Calculated properties

Pt2Mo-type MoNi2 (001) surface, 15.2 Å thick | DFT-PBE | workfunction: 5.11 eV
CaLaCd2, thin film exposing the (110) face, around 11 Å in thickness | DFT-PBE | workfunction: 2.33 eV
CoCuAl (110) surface (space group F-43m), 7.7 Å thick | DFT-PBE | workfunction: 4.20 eV
RuCuAl2 (space group Cmme), (110) surface, 8.6 Å film | DFT-r2SCAN | workfunction: 4.72 eV